argutite (GeO2), molybdenum atom occupying a germanium lattice site, most stable configuration of each charge state by r²SCAN (remark: not checked against measurements) => (+1/0) level relative to the valence band maximum 1.77 eV, pressure coefficient of the (+1/0) charge transition level with respect to the valence band edge 8 meV/GPa, ∂(E_CBM − ε(+1/0))/∂P 43 meV/GPa
oxygen atom bound to the bare ruthenium(0001) surface, adsorbate surface density 0.99 × 10¹⁸ m⁻² by vdW-DF2 => closest bonding distance of adsorbate O to surface Ru 2.04 angstrom
OH-terminated β-Ga2O3(010) with 5.8 terminal OH/nm² plus 5.8 bridging OH/nm², reaction O-ZnEt* + H2O → O-Zn(OH)* + C2H6 (co-reactant's ligand exchange; following O-H* + ZnEt2 → O-ZnEt* + C2H6; the grafted Zn is bonded to one O and two OH of the surface), A = 1.37 nm² per surface cell by ωB97M-V//r2SCAN+rVV10 (remark: r2SCAN+rVV10 missed its lab check on barriers; the barrier may be largely the molecule's release from another site) => surface reaction barrier from the adsorbed reactant, E_act 0.65 eV, saddle-point energy relative to the separated reactants -0.13 eV, activation energy of the reverse reaction starting from the adsorbed products 1.24 eV
amorphous HfO2 film surface with an areal OH density of 6.7/nm², tetrakis(tert-butoxo)hafnium adsorbed on a full inhibitor layer of butanethiol (bound by BuSH + OH* → C4H9S* + H2O; 3.3 per nm²), less one molecule per cell,, A = 1.19 nm² per cell by transition-state theory on rev-vdW-DF2//r2SCAN+rVV10 (remark: not checked against measurements; crowded by its periodic images; one patch of a glass that a learned potential made; with estimated vibrations) => 150 °C rate constant for desorption as the intact molecule, as log10(k/s⁻¹) 12.0
wurtzite AlN alloyed with In at 16.7% of the cation sites, (0001) layer under equibiaxial strain of -2%, one Al40In8N48 special quasi-random cell, domain-wall-free polarity inversion through the h-BN-like layered structure by GGA-PBEsol (remark: not checked against measurements) => polarization reversal barrier 628.6 meV per formula unit, energy of the switched state relative to the initial state, with the dopant sites unchanged 0.3 meV per formula unit, P_s along c (ΔP/2) 139.5 μC/cm2
SnO2 (P42/mnm) with Bi on 6.25% of the Sn sites (1.7×10²¹ cm⁻³), periodic array of neutral dopants, at the undoped r2SCAN lattice, no spin-orbit coupling by TASK on r2SCAN geometries (remark: not checked against measurements; its carriers are neither clearly free nor bound) => VBM energy of the doped crystal relative to the pristine VBM, after alignment at the host cores -0.026 eV, spectral weight retained by the valence band edge 99 %, Bi contribution to the valence band maximum 0.0 %, valence band edge spin splitting (minority minus majority) 0.042 eV
H-terminated Si(111) (one H per surface Si atom), etch step (*Si)GeH2Cl + HCl(g) → *SiH + GeH2Cl2(g) (HCl breaking the last Ge-Si back bond), simulation cell of 1.15 nm² by transition-state theory on r2SCAN+rVV10 (remark: this method missed its lab check on barriers) => log10 of the elementary-step rate per free surface site in s⁻¹ from the gas at p = 1 Torr and T = 25 °C -23.5, log10 of the elementary-step rate per free surface site in s⁻¹ from the gas at p = 1 Torr and T = 250 °C -12.3, log10 of the elementary-step rate per free surface site in s⁻¹ from the gas at p = 1 Torr and T = 600 °C -6.2, log10 k (k in s⁻¹, reaction from the adsorbed state, 25 °C) -18.0, log10 k (k in s⁻¹, reaction from the adsorbed state, 250 °C) -5.2
polar orthorhombic (Pca21) Hf0.5Zr0.5O2 with La on 6.25% of the cation sites and compensating vacancies on 1.56% of the O sites, biaxially strained (-1%) (111) film, single Hf15Zr15La2O63 SQS, coherent polarization reversal by exchange of the polar and nonpolar spacer layers by HSE06 on r2SCAN+rVV10 geometries => calculated bandgap (at the transition state) 5.41 eV
hexafluorobutadiene adsorbed on bare Pt(111), coverage 0.94 per nm², intact by r2SCAN+rVV10 => surface deformation energy 0.26 eV, E_def(adsorbate) 6.50 eV, E_int between the deformed adsorbate and surface -10.29 eV, ΔE_c,nl on adsorption (nonlocal dispersion term) -0.73 eV
AlB2-type VB2 (space group P6/mmm), (11-20)-oriented single crystal, current in the (11-20) plane at 90° to [0001], completely diffuse boundary scattering at the surfaces by r2SCAN + a Boltzmann size-effect model (remark: not checked against measurements; its bulk resistivity comes from a calculation that missed its lab check) => ρ(295 K) of a square wire, w = h = 5 nm 26.2 micro-ohm cm, ρ(295 K) of a square wire, w = h = 10 nm 17.4 micro-ohm cm, ρ(295 K) of a square wire, w = h = 20 nm 12.9 micro-ohm cm
gas-phase ion-pair formation e⁻ + AuMe(PH3) → AuMe⁻ + PH3⁺ + e⁻ by PBE0-D3(BJ)//ωB97X-D3(BJ) (remark: not checked against measurements) => thermodynamic energy threshold E_thr at 0 K 10.61 eV
clean (001)-oriented C54 TiSi2 surface, surface Ti atom (bonded to 9 Si, and to N of the adsorbate; 2.1 Å below the adsorbate-free surface's top heavy atom) beside reacted NF3 (split into N (on Si and Ti), F (on Si) and 2 × F (on Ti)), adsorbed at a surface density of 0.64 × 10¹⁴ per cm² by r2SCAN ΔSCF on r2SCAN+rVV10 geometries (remark: its lab check passed, but had no case like this; the thin slab distorts; the surface is metastable, as it has a lower form; its calibration, in a metal, may not carry over; other products may be lower) => Ti 2p3/2 XPS peak position on a Fermi-referenced binding-energy scale calibrated with one measured line 453.66 eV
gas-phase dissociative ionization e⁻ + GaMe2(NCO) → GaMe(NCO) + CH3⁺ + 2 e⁻ by B2GP-PLYP-D3(BJ)//ωB97X-D3(BJ) (remark: not checked against measurements) => thermodynamic energy threshold E_thr at 0 K 12.95 eV
YGaI (space group P-3m1), r2SCAN structure by LAK + Boltzmann transport with a constant mean free path (remark: not checked against measurements; without dispersion, so weakly bound layers or chains may lie too far apart) => Δρ_⊥/ρ_0 (orbital, averaged over three axes, Bλ = 100 T·nm) 1.3 %, Δρ_⊥/ρ_0 (orbital, averaged over three axes, Bλ = 1000 T·nm) 61 %, orbital Δρ_∥/ρ_0 averaged over three axes at Bℓ = 100 T·nm 0.13 %, orbital Δρ_∥/ρ_0 averaged over three axes at Bℓ = 1000 T·nm 2.7 %
wurtzite Al0.75Sc0.25N with B on 8.33% of the cation sites, (0001) film at +3% biaxial strain, one quasi-random Al32Sc12B4N48 cell by r2SCAN+rVV10 (remark: this method missed its lab check) => squared thickness-mode coupling factor k_t² 31.0 %
hydrogenated amorphous silicon carbide (SiC:H) with 42% H (modelled as Si40C44H60), one N2 molecule, at one cell's lowest site, centred 2.3 Å from the nearest atom of the undisturbed glass, closest contact N to H 2.43 Å, at rest by r2SCAN+rVV10 (remark: the glass is a bond-switching model) => guest harm. vib. freq. (highest, glass fixed) 2470 cm^-1, harmonic wavenumber ν̃ of the 2nd highest guest mode in a rigid glass matrix 190 cm^-1, rigid-host harmonic frequency ω of guest mode 3 (in descending order of frequency) 190 cm^-1, 4th highest guest harmonic frequency in the frozen-host approximation 140 cm^-1, 5th highest guest harmonic frequency in the frozen-host approximation 100 cm^-1, 6th highest guest harmonic frequency in the frozen-host approximation 50 cm^-1
the gas-phase ion-pair formation e⁻ + SiCl2(SMe) → SiCl2⁺ + SMe⁻ + e⁻ by CCSD(T)//ωB97X-D3(BJ) (remark: not checked against measurements) => thermodynamic energy threshold E_thr at 0 K 9.70 eV
gas-phase reaction SbH2(iBu) → SbH + isobutane by transition-state theory on CCSD(T)//PBE0-D3(BJ) (remark: not checked against measurements; the products need a change of spin) => log10 of the HPL rate constant k∞ in s⁻¹ at 200 °C -6.5, log10 of the HPL rate constant k∞ in s⁻¹ at 300 °C -3.0, log10 of the HPL rate constant k∞ in s⁻¹ at 400 °C -0.6
ionizing collision of an electron with a free SiCl4 molecule producing SiCl3 + Cl⁺ + 2e by ωB97M-V//ωB97X-D3(BJ) (remark: not checked against measurements) => thermodynamic energy threshold E_thr at 0 K 17.73 eV
amorphous Si3N4 film surface with NH2 and NH site densities of 4.3 and 4.3 nm⁻², respectively, reaction Mo(CO)6 → MoC6O6(NH2)* (in which the surface's Si-N bond parts, with what it took from the surface in brackets) at a full inhibitor layer of acetic acid (bound by AcOH + NH2* → C2H3O2* + NH3; 4.3 per nm²), A = 1.16 nm² per cell by optB88-vdW//r2SCAN+rVV10 (remark: not checked against measurements; its edge-sharing tetrahedra may be unusually reactive; one patch of a glass that a learned potential made; the slab has a lower form) => E_TS − E(separated reactants) 0.96 eV, E_TS − E_IS, with the adsorbed state as initial state (IS) 1.73 eV, change in transition-state energy due to the inhibitor (inhibited − uninhibited, most favorable site on each) 0.05 eV, final-state energy with products adsorbed, relative to reactants at infinite separation -0.62 eV
dissociation of SiH2N(C(CH3)(NCH(CH3)2))(CH(CH3)2)* into iPr-amd* and SiH2* on the Cu(111) surface, iPr-amd: N,N'-diisopropylacetamidinate by optB88-vdW//rev-vdW-DF2 (remark: not checked against measurements) => reaction energy with each species adsorbed separately 0.62 eV
aqueous oxidation of the Si-H bond of Si(OH)-H on an edge of a ten-atom cage cut from silicon and capped with H, as on a (100) face (a cluster model of silicon) by HO2⁻, with 3 extra water molecules treated explicitly, 1 mol L⁻¹ etchant, oxidation via a multistep mechanism by LC-ωPBE-D3(BJ)/SMD//B3LYP-D4 (remark: this method missed its lab check) => ΔG of the reactant complex vs. separated reactants (25 °C) -9.0 kJ/mol, Gibbs free energy of the first transition state (Si-O bond formation) relative to the separated reactants at 25 °C 26.8 kJ/mol, Gibbs free energy of the intermediate (adduct) relative to the separated reactants at 25 °C 11.0 kJ/mol, free energy of the second transition state (H–O bond forming, Si–H and O–O bonds breaking, hydrogen transfer) with respect to the isolated reactants at 25 °C 72.3 kJ/mol, G(product complex) − G(separated reactants) at 25 °C -451.2 kJ/mol
non-crystalline In–Ga–Zn oxide with [In]:[Ga]:[Zn] = 5:1:3, Zn atom (bonded to 4 O; 3.85 Å from the defect) at interstitial H (charge -1; as H on metal; nearest metals In at 1.8 Å, In at 2.1 Å, Zn at 2.3 Å, In at 3.2 Å and In at 3.3 Å) by r²SCAN (remark: not checked against measurements; a learned potential made the glass; usually not the lowest form at this charge; includes a lasting rearrangement of the glass; without the cell's charged background, about 0.2 eV higher per unit of positive charge; with the core hole its sign may differ) => Zn 1s binding energy shift in the initial-state approximation, relative to the Zn mean in the pristine film 0.58 eV, ΔE_B(Zn 1s, initial state) with respect to the same site in the defect-free cell -0.01 eV
low-density amorphous InGaZnO4 (5.24 g/cm³), In atom (bonded to 4 O at 2.04 to 2.10 Å), quenched sample no. 8, free of defects by HSE06 on r2SCAN geometries (remark: such values missed their lab check, which had only other elements; a learned potential made the glass) => ¹¹⁵In quadrupolar coupling constant C_Q -219 MHz
gaseous AlH3(NMe3), name: trihydrido(trimethylamine)aluminium by binary-encounter-Bethe (BEB) theory on Hartree-Fock orbitals with an ωB97M-V threshold (remark: not checked against measurements) => total cross section for ionization by electron impact at 70 eV 14.5 Å², total cross section for ionization by electron impact at 100 eV 13.9 Å², total cross section for ionization by electron impact at 200 eV 10.8 Å², total cross section for ionization by electron impact at 500 eV 6.20 Å², total cross section for ionization by electron impact at 1000 eV 3.73 Å²
gaseous CrOBr3⁻, triplet, anion of: tribromooxochromium by ωB97X-D3(BJ) => q_Hirshfeld(Cr) 0.42 e, q_Hirshfeld(O) -0.35 e, per-atom Br Hirshfeld charge -0.36 e, Hirshfeld ρ_s(Cr) 1.97, Hirshfeld ρ_s(O) -0.13, Hirshfeld ρ_s per Br atom 0.06
clean tungsten (110) surface, reaction HfCp(NMe2)3 → C11H22HfN3* + H* (by C-H scission; HfCp(NMe2)3 = (cyclopentadienyl)tris(dimethylamido)hafnium) at a full inhibitor layer of aniline (bound by aniline → C6H6N* + ½ H2; 2.0 per nm²), less one molecule per cell,, supercell area 1.48 nm², p_gas = 10 Pa by transition-state theory on r2SCAN+rVV10 (remark: not checked against measurements; an unconfirmed saddle; with estimated vibrations) => Arrhenius parameter E_a for the rate constant from the adsorbed state at 250 °C 0.70 eV, base-10 logarithm of the Arrhenius A factor for reaction from the adsorbed precursor state in s⁻¹ at 250 °C 13.1, lg(k/s⁻¹) for the reaction starting from the adsorbed state, 250 °C 6.3, log k_b (base 10, backward reaction, s⁻¹) at 250 °C -10.5, log10 of the probability of reaction per gas-surface collision at 250 °C 0.0
cyclo[CCCCHCH] adsorbed on Sc/Si-terminated ScSi(010) (axes c < a < b) by rev-vdW-DF2 => net atoms-in-molecules (AIM) charge of the adsorbate -2.45 e, work function shift on adsorption at 1 adsorbate per 1.16 nm² 0.61 eV, largest harmonic frequency of the adsorbed species 3078 cm^-1
wurtzite ZnO, zirconium atom occupying a zinc lattice site, defect charge +2, conc. 1E20 cm-3, w/o free-carrier scattering, directional avg. by r2SCAN + T-matrix and Boltzmann transport (remark: this method missed its lab check on dopants that give free carriers; the change in the bonds probably reaches beyond the atoms calculated) => lattice thermal conductivity κ_L at 300 K in the mass-only approximation for defect scattering 45.7 W m-1 K-1
gas-phase dissociation HfF2(NMe2)⁺ → HfF2⁺ + NMe2 by ωB97M-V//ωB97X-D3(BJ) (remark: not checked against measurements) => ΔE of dissociation at 0 K 4.77 eV
zinc-blende GaP (space group F-43m), vacancy on the gallium sublattice, charge -2, spin 1/2, about C3v symmetry, nucleus: Ga with 4 P at 2.33 to 2.40 Å, 5.8 Å from the atom with the most spin, mean of 3 alike by r2SCAN on HSE06 geometries (remark: the isotropic part lacks core polarization; in a test radical the isotropic part was over 25% off the all-electron value) => isotropic hyperfine parameter a(⁶⁹Ga) 31.0 MHz, dipolar hyperfine coupling T(⁶⁹Ga) (A∥ = A_iso + 2T) 4.04 MHz
non-crystalline In–Ga–Zn oxide with [In]:[Ga]:[Zn] = 1:1:2, Zn atom (bonded to 4 O; 3.97 Å from the defect) at interstitial H (charge -1; as H on metal; nearest metals Zn at 1.5 Å, In at 2.0 Å, In at 3.3 Å, Zn at 3.6 Å and In at 3.7 Å) by r²SCAN (remark: such values missed their lab check; a learned potential made the glass; usually not the lowest form at this charge; includes a lasting rearrangement of the glass) => ⁶⁷Zn quadrupole coupling constant (C_Q) -23.7 MHz, asymmetry η_Q of the quadrupole coupling tensor 0.28